formula  symmetry  method  D(E) averaged from about 0.4 eV below to about 0.4 eV above EF [states/eV per atom]
B3 C5 Ce4  No. 25  optB86b-vdW  0.873